First-principles data

Formula; Symmetry; System; Functional; Remark; Formation energy E_f [eV]
CdHgZn6Se8; P-42m; neutral Se interstitial, 32-atom cell, from the pure elements; PET-OMAD-S (machine-learned potential); -; 1.84
KBaVF₆; P3m1; neutral K interstitial (Kᵢ), vs. pure elements, 27 atoms/cell; r2SCAN; -; 1.57
BaPd₃Ga₄; P4/mmm; neutral missing Ba atom (v_Ba), vs. pure elements, 32 atoms/cell; PET-OMat-S (machine-learned potential); -; 2.94
Cd3Zn5Te8; R3m; neutral Te vacancy (site 1 of 8), 48-atom cell, from the pure elements; r²SCAN+D4; doubtful: it includes the strain energy of another functional's geometry; 3.45